Computed values

GaSe in C2/m, No. 12 by r²SCAN+rVV10 => energy of formation -0.60 eV per atom [experiment: GaSe (phase not stated): formation enthalpy = -146.4 kJ/mol (298 K)]
KLaPdO₃ in C2/m, No. 12 by r²SCAN => energy of formation -2.19 eV per atom
KMg₃Pt₂ in P6/mmm, No. 191 by r²SCAN+rVV10 => energy of formation -0.44 eV per atom
ZnBe₂F₆ in C2, No. 5 by r²SCAN => energy of formation -3.15 eV per atom
Ca₅Tl₄F₂ in I4/mmm, No. 139 by r²SCAN+rVV10 => energy of formation -1.54 eV per atom
AgGa₄ in P4/mmm, No. 123 by r²SCAN+rVV10 => energy of formation 0.12 eV per atom
In₂ZrS₄Cl₂ in C2/m, No. 12 by r²SCAN+rVV10 => energy of formation -1.25 eV per atom
Ac2MgZrO6 in P21/c by GGA-PBEsol => energy of formation -3.35 eV per atom
RbIF₂ in R-3m, No. 166 by r²SCAN+rVV10 => energy of formation -1.97 eV per atom
CsSb(CO₃)F₂ in P1, No. 1 by r²SCAN => energy of formation -2.01 eV per atom
ZrNF in R-3m by r²SCAN => energy of formation -2.80 eV per atom
AuSb₇Te in P3m1, No. 156 by r²SCAN => energy of formation 0.00 eV per atom